[PET-OMAD-S (machine-learned potential)] PdMg in P4/mmm (remark: without LO-TO splitting): ω_max(Γ) = 253 cm^-1